crystal, symmetry, system, functional, remark, result
Tl3SbS3, R3m, Sb vacancy, HSE06, -, charge-state transition level (2+/1+) referenced to the VBM 0.24 eV; charge-state transition level (2+/1+) under the CBM 1.69 eV; charge-state transition level (1−/3−) referenced to the VBM 1.48 eV; charge-state transition level (1−/3−) under the CBM 0.45 eV
tetragonal BaSr2F6, I4/mmm, "substitutional S impurity at the F site, site 4d at 0 0.5 0.25, in the growth that favours it most", r2SCAN with HSE06 band edges, further charges may be stable, defect formation energy at mid-gap 3.14 eV
hexagonal La3AgSiSe7, P6_3, "H in an interstitial position, in the growth that favours it most", r2SCAN with HSE06 band edges, -, ΔE_f(q = +1) with the Fermi energy at the VBM 0.70 eV; ΔE_f(q = -1) with the Fermi energy at the VBM 2.98 eV
tetragonal Ag2GaBS4, I-4, "substitutional Si impurity at the Ga site, in the growth that favours it most", r2SCAN with HSE06 band edges, -, ΔE_f(q = +1) with the Fermi energy at the VBM -0.32 eV; ΔE_f(q = 0) with the Fermi energy at the VBM 2.17 eV; ΔE_f(q = -1) with the Fermi energy at the VBM 3.76 eV
tetragonal AgTe2Se (001) surface, I4mm, "TeSe termination above AgTe and, on the other side, AgTe termination above TeSe", r2SCAN+rVV10, -, mean specific surface energy 0.42 J/m²; mean tensile surface stress averaged over in-plane directions 0.6 N/m
BaBi2O6, Fddd, "(111) surface, ending in O over Ba", r2SCAN, -, γ_surf 0.72 J/m²
zinc-blende Si0.5Ge0.5, -, "substitutional As impurity at the Si site next to H in an interstitial position, an ordered alloy", r2SCAN, As_Si–H_i(0) can rearrange into a lower defect; As_Si–H_i can rearrange into a lower defect, charge-state transition level (2+/0) referenced to the VBM -0.11 eV
Si3N4, P63/m, "As migration by the interstitial mechanism, β-phase, charge -1", HSE06, -, energy barrier for migration along [0 0 1] 0.36 eV
half-Heusler NbRuSb, F-43m, Ru vacancy, r2SCAN with HSE06 band edges, -, charge-state transition level (2+/1+) referenced to the VBM 1.00 eV; charge-state transition level (2+/1+) under the CBM 0.01 eV; charge-state transition level (1+/0) referenced to the VBM 1.01 eV; charge-state transition level (1+/0) under the CBM 0.00 eV
chalcopyrite In0.5Ga0.5P, I-42d, "native Ga interstitial, in the growth that favours it most", r2SCAN with HSE06 band edges, further charges may be stable, ΔE_f(q = +3) with the Fermi energy at the VBM 1.32 eV; ΔE_f(q = +2) with the Fermi energy at the VBM 1.54 eV; ΔE_f(q = +1) with the Fermi energy at the VBM 2.09 eV; ΔE_f(q = 0) with the Fermi energy at the VBM 4.04 eV
Ruddlesden–Popper Ba3Sn2O7, -, "substitutional Ho impurity at the Ba site, site 4e at 0 0 0.19", HSE06, 4f levels left out, charge-state transition level (1+/0) referenced to the VBM 3.52 eV; charge-state transition level (1+/0) under the CBM 0.02 eV
monoclinic AuGaS2, Cc, native Ga interstitial, r2SCAN with HSE06 band edges, -, charge-state transition level (2+/1+) referenced to the VBM 0.06 eV; charge-state transition level (2+/1+) under the CBM 2.09 eV; charge-state transition level (1+/1−) referenced to the VBM 1.47 eV; charge-state transition level (1+/1−) under the CBM 0.67 eV
orthorhombic Sr2YGaTe5 (010) surface, Cmc2_1, "YTe termination above Te, from the bulk band edges", r2SCAN+rVV10, -, conduction band minimum below the vacuum level 4.34 eV
rhombohedral Cu3VTe3S, R3m, substitutional Cr impurity at the Cu site, r2SCAN with HSE06 band edges, -, number of singly occupied orbitals in the +1 charge state 4; number of singly occupied orbitals in the 0 charge state 5; number of singly occupied orbitals in the -1 charge state 4
Mn3Fe2Si3, P63/mcm, "(10-10) surface, ending in Si over Fe", r2SCAN, -, E_vac − E_F 4.91 eV
monoclinic Ag2SiTe3 (11-1) surface, Cc, "Te termination above Te and Si, from the bulk band edges", r2SCAN+rVV10, -, conduction band minimum below the vacuum level 4.24 eV